Computed values

Crystal	Case	Functional	Remark	Result
free-standing (101) slab of polar orthorhombic (Pca21) HfO$_2$ with 8 cation layers	polar axis [001], clean surfaces, cell relaxed in plane, unrelaxed areas, surfaces named by the polarization before relaxation	HSE06 on r2SCAN+rVV10 geometries	not checked against measurements; the film left that phase as it relaxed, and what it became depends on the search	surface excess energy per unit area relative to the parent crystal, averaged over both sides 1.078 J m⁻²; energy with respect to the bulk monoclinic (P21/c) phase 378.5 meV per cation; vacuum level difference between the polar faces (positive minus negative) -0.01 eV
free-standing (001) slab of polar orthorhombic (Pca21) Hf$_{0.5}$Zr$_{0.5}$O$_2$ with 6 cation layers	polar axis c, Hf and Zr in alternate planes, at -3% biaxial strain, bare, faces named by its polarization as cut	LDA on r2SCAN+rVV10 geometries	not checked against measurements; the film left that phase as it relaxed, and what it became depends on the search	surface excess energy per unit area, averaged over both sides and referenced to the equally strained crystal 1.755 J m⁻²; E$_{rel}$ (ref. bulk m-phase, P21/c, at zero strain) 541.2 meV per cation; vacuum level difference between the polar faces (positive minus negative) 0.00 eV
free-standing (111) slab of polar orthorhombic (Pca21) ZrO$_2$ with 5 cation layers	polar axis c, with 1 × (O²⁻ added on the positive face and O²⁻ taken off on the negative face) per 46 Å² cell	r2SCAN on r2SCAN+rVV10 geometries	not checked against measurements; includes the effect of the field from its faces' net charge	surface excess energy per unit area relative to the parent crystal, averaged over both sides 1.343 J m⁻²; energy with respect to the bulk monoclinic (P21/c) phase 433.6 meV per cation; reaction energy ΔE$_r$ for placing charges on the bare slab's two surfaces (per pair, exothermic if negative) -0.031 eV